B2 PdAl (Pm$\bar{3}$m, cubic) | r2SCAN meta-GGA | D(E) averaged from about 0.2 eV below to about 0.2 eV above E$_F$: 0.305 states/eV per atom | average v$_F$: 10.94 10⁵ m/s
monoclinic TiNb$_2$TaC$_4$ (P2/m, monoclinic), neutral Ta vacancy defect (Vac$_{Ta}$), 32 atoms per supercell, pure elements as reference | MACE-MPA-0 (machine-learned potential) | E$_f$: 5.5 eV